thermal ALD of Ru on Ru(0001) from Ru(dmpd)2, then O3, then H2, doses: 10 Pa for 2 s then 100 Pa for 10 s then 100 Pa for 10 s, with 5 s purges, dmpd: 2,4-dimethylpentadienyl by a mean-field microkinetic model on optB88-vdW//rev-vdW-DF2 (worse than guessing on published processes) (remark: this model missed its lab check; the model has no sink for the precursor's carbon, so any that stays limits growth; self-limited growth) → net Ru GPC at 300 °C 1.2 atoms/nm², net Ru GPC at 400 °C 1.2 atoms/nm²